Computed values

According to hybrid DFT (HSE06), tetragonal Ba₄SnP (space group P4/mmm) has a calculated bandgap energy of 0.0 eV.

According to mBEEF, trigonal RbAu₃S₂ (space group P3̄m1) has an orientationally averaged effective hole mass (harmonic average) of 0.565 m_0.

At the DFT (r2SCAN) level, monoclinic B₅N₂Sb₂As (space group Cm) shows a density of 5.654 g/cm^3, an average nearest-neighbor distance of 1.808 Å, a lattice parameter a of 16.41 Å, a lattice parameter b of 3.240 Å, a lattice constant c of 4.603 Å and a β (conventional cell) of 106.0 degrees.

At the DFT (r2SCAN) level, ZnGePAs (space group Cm) shows a calculated bandgap energy of 0.0 eV.

According to SevenNet-l3i5+D3(BJ) (machine-learned potential), KRbMgZn2Se4 (space group Cm) has an average volume per atom of 25 Å3/atom.

At the PET-OMAD-S (machine-learned potential) level, trigonal Zn₈Se₅Te₃ (space group P3m1) shows a ΔHf of -0.5 eV atom⁻¹.

According to r2SCAN+SOC, orthorhombic TaTiGe (space group Fmmm) has a calculated bandgap energy of 0.0 eV.

According to DFT (r2SCAN), orthorhombic NbCoMo₄ (space group Cmmm) has a mean density of states in a window of roughly ±0.2 eV centred on EF of 0.816 states/eV per atom, a spin polarization near the Fermi level of 15.16 % and a largest on-site spin moment of 1.917 μB.